Computed values

Ti3NbAl2 [I4/mmm] was studied in r2SCAN, where its energy of formation equals -0.33 eV/atom.